Calculated properties

## the reaction Mo((CH3)3CN)2(N(CH3)2)2* → Mo((CH3)3CN)2(CH3NCH2)(N(CH3)2)* + H* on Mo(110) precovered with 9.1 CO per nm², 1.75 nm² cell
harmonic transition-state theory on RPBE//rev-vdW-DF2 results
remark: any barrier to entering the layer is left out; may be too fast, as any rise to the separated fragments isn't counted
log10(reaction probability per collision from the gas) at 300 °C, site blocking by the layer ignored: -28.0

## the reaction Ru(PhEt)(chd)* → Ru(chd)* + PhEt* on Ru(0001) precovered with 7.5 CO per nm², 1.59 nm² cell, PhEt: ethylbenzene, chd: 1,3-cyclohexadiene
harmonic transition-state theory on rev-vdW-DF2 results
remark: this method missed its lab check on clean surfaces' barriers; any barrier to entering the layer is left out; DFT didn't follow the whole path; the saddle is mainly another motion than the bond's breaking; may be too fast, as any rise to the separated fragments isn't counted
log10(reaction probability per collision from the gas) at 300 °C, site blocking by the layer ignored: 0.0

## CH₃CH(CH₃)OH* → CH₃CH(CH₃)O* + H* on Ir(111) with 2.5 Me-amd per nm², 1.61 nm² cell, Me-amd: N,N'-dimethylacetamidinate
harmonic transition-state theory on RPBE//rev-vdW-DF2 results
remark: any barrier to entering the layer is left out; may be too fast, as any rise to the separated fragments isn't counted
log10(reaction probability per collision from the gas) at 300 °C, site blocking by the layer ignored: -16.1

## the reaction NH3* → NH2* + H* on Rh(111) precovered with 1.3 hfac per nm², 1.57 nm² cell, hfac: hexafluoroacetylacetonate
harmonic transition-state theory on rev-vdW-DF2 results
remark: this method missed its lab check on clean surfaces' barriers; any barrier to entering the layer is left out
log10(reaction probability per collision from the gas) at 300 °C, site blocking by the layer ignored: -3.5